Simulation summary

formula  symmetry  case  theory  quadrupole coupling eQVzz/h of ²⁷Al [MHz]  net spin on the atom (in its Voronoi cell) [electrons]
wurtzite AlN  P6_3mc  chlorine incorporated on the nitrogen sublattice (Cl_N), charge +1, spin 1/2, about Cs symmetry, nucleus: Al with 4 N at 1.86 to 1.90 Å, 4.91 Å from the atom with the most spin, mean of 2 alike  DD-PBE0 on HSE06 geometries  2.51  0.010